Task: estimate the GGA-PBEsol result for TiWO5 (Amm2, orthorhombic) (+2.25% shear, axes [100] and [010]).
Answer: theoretical band gap 0.00 eV

Task: estimate the HSE06@PBE result for a sheet of SnPtSe2S2 (+1.5% biaxial strain in its plane).
Answer: electron affinity 4.49 eV

Task: estimate the PBE+D3(BJ) result for ZrSSe (C2/m, monoclinic) (-0.75% strain applied along the [010] axis).
Answer: volume 23.0 Å³/atom

Q: What does GGA-PBEsol give for In2Al2S3Se (Pm, monoclinic) ((010)-plane biaxial strain: -1.5%)?
A: The mean electron mass is 0.38 m_e.

Task: estimate the GGA-PBEsol result for NaCl-type scandium bismuthide.
Answer: volume 26.2 Å³/atom

Q: What does LDA give for zirconium(IV) chloride (P2/c, monoclinic) (remark: doubtful)?
A: The hole mass (harmonic mean over directions) is 1.756 m_e.

Task: estimate the GGA-PBEsol result for bcc tungsten.
Answer: lattice constant a 3.156 Å, density 19.41 g/cm³ and mean distance to the nearest neighbour 2.734 Å
In experiments on it, a = 3.17 Å (bcc, 298 K) and the density is 19.3 g/cm³ (cubic).

Q: What does PW91 give for Na2Hg2CSe (P-6m2, hexagonal) (remark: doubtful: it relaxed to a cell whose proportions differ from the given one's by over 8%)?
A: The density of states within about 0.2 eV of the Fermi level is 0.331 states/eV per atom.

Task: estimate the GGA-PBE result for HfCo6Zn5Ga (P-6m2, hexagonal).
Answer: net moment 0.00 μB/atom

Task: estimate the GGA-PBE result for CdHF (F-43m, cubic).
Answer: volume 13.0 Å³/atom

Task: estimate the GGA-PBEsol result for CsRbPb2Cl6 (P4/mmm, tetragonal).
Answer: energy of formation -1.53 eV/atom

Q: What does HSE06@PBE give for K4AlTaCl12 (R-3m, rhombohedral) (biaxially strained by +2.4% in the (10-10) plane, cell otherwise fixed)?
A: The theoretical smallest direct gap is 2.958 eV.

Task: estimate the HSE06 result for tetragonal BTO.
Answer: theoretical smallest direct gap 3.665 eV
When it is measured, the smallest direct gap is 3.05 eV (tetragonal, single crystal, 298 K, from k^2 extrapolation, optical absorption edge).

Task: estimate the MACE-MPA-0 (machine-learned potential) result for ordered Cd0.5Zn0.5O (P3m1, trigonal) (with the lattice vectors of MgZnO2).
Answer: lowest optical phonon at the zone centre (negative if imaginary) 35.73 cm⁻¹

Q: What does MACE-MPA-0+D3(BJ) (machine-learned potential) give for CdHg4STe4 (Imm2, orthorhombic)?
A: The shear modulus (Hill average) is 12.46 GPa and the Young's modulus (Hill average) is 33.86 GPa.

Task: estimate the r²SCAN result for ordered Sn0.125Ge0.25Si0.625 (P3m1, trigonal) (under an applied pressure of 4 GPa).
Answer: change in volume -4.468 %

Q: What does GGA-PBEsol give for Fe4Co3Ni (Pmm2)?
A: The energy of formation is 0.07 eV/atom.

Q: What does rev-vdW-DF2 give for Cu2WS2Se2 (P2, monoclinic) (+4.5% strain applied along the [010] axis) (remark: doubtful)?
A: The uniaxial stress, positive in tension is 3.850 GPa.

Task: estimate the AM05 result for L12 Ni3Mn.
Answer: energy of formation -0.08 eV/atom

Q: What does GGA-PBE give for Cu3In2GaO6 (C2/m, monoclinic)?
A: The mean electron mass is 0.48 m_e.

Task: estimate the GGA-PBE result for PbCdSe2 (R-3m, rhombohedral) ((0001)-plane biaxial strain: +3%).
Answer: mean electron mass 0.19 m_e

Q: What does PET-MAD-S 1.6 (machine-learned potential) give for TaNb2C3 (Immm, orthorhombic) (remark: without LO-TO splitting)?
A: The top optical phonon is 585 cm-1.

Task: estimate the GGA-PBEsol result for Ruddlesden-Popper La2CoO4 (I4/mmm, tetragonal).
Answer: density of states within about 0.2 eV of the Fermi level 0.463 states/eV per atom, spin polarisation near the Fermi level -59.85 % and largest spin moment on one atom 1.596 μB
Experimentally, La2CoO4 (Cmce) has an ordered moment of 2.9 μB (for Co).

Task: estimate the r²SCAN result for NaNbN2 (R-3m) (+3% biaxial strain in the (0001) plane, other dimensions held).
Answer: mean distance to the nearest neighbour 2.243 Å, shortest distance from Na to its first shell of neighbours 2.550 Å and longest distance from Na to its first shell of neighbours 2.550 Å